Simulation summary

nitrogen in place of oxygen plus added hydrogen close to where amorphous Al2O3 meets the (001) surface of bixbyite-phase In2O3, 2.5 Å into the bixbyite In2O3 from interface 1
functional: hybrid DFT (HSE06)
remark: one site in one model; shallow levels aren't counted; the passivant doesn't stay bonded at the defect; includes a wider rearrangement of the stack; a more oxidized form may be more stable; its depth differs with its charge
q_stable (EF = E_VBM of bixbyite In2O3): 6 e